We ran r²SCAN on the (110) surface of ordered Sc0.5In0.5N (P4/mmm) (6.8 Å thick film) and found that its electron affinity is 3.7 eV.
We ran r²SCAN on the (010) surface of Na2PbO2 (P212121) (6.8 Å film) and found that its electron affinity is 2.1 eV.
When a two-dimensional structure of As2Se3 (R-3m) (layer count 1) is calculated with PBE+D3(BJ), the electron affinity is 4.5 eV.
When a two-dimensional structure of ordered GeS0.5Se0.5 is calculated with HSE06 (remark: doubtful: the k-points may have missed a band edge, or a crossing of bands), the electron affinity is 3.0 eV.
When the (100) surface of ordered Ga0.8Al0.2P (I-4m2) (7.8 Å thick film) is calculated with RPBE, the electron affinity is 3.9 eV.
When the (11-20) surface of BLiSe2 (P3m1) (5.3 Å thick film) is calculated with PBE, the electron affinity is 4.0 eV.
When a two-dimensional structure of ordered W0.5Mo0.5Te2 (Cm) (3-layer) is calculated with LDA (remark: doubtful), the electron affinity is 4.1 eV.
When the (010) surface of AlAsGa2P2 (Cm) (5.9 Å thick film) is calculated with PBEsol, the electron affinity is 5.1 eV.
When a two-dimensional structure of 3R-S2W (R3m) (3-layer) is calculated with PBE+D3(BJ) (remark: doubtful), the electron affinity is 3.9 eV.
We ran SCAN on the (11-20) surface of ordered Ga0.2Al0.8P (R3m) (7.8 Å thick film) and found that its electron affinity is 4.3 eV.
When the (11-20) surface of Hg3S2Te (P3m1) (8.8 Å thick film) is calculated with PBE, the electron affinity is 4.6 eV.
When the (010) surface of PdSi2Ti (Pmc21) (4.8 Å thick film) is calculated with PBEsol, the electron affinity is 4.6 eV.